With r2SCAN+U+rVV10, we obtain for SrPb2MnBr8 (space group P2/m) a mean Bader basin volume (Sr) of 19.8 Å³, a mean Bader basin volume (Pb) of 25.2 Å³, a mean Bader basin volume (Mn) of 12.5 Å³ and a mean Bader basin volume (Br) of 39.6 Å³.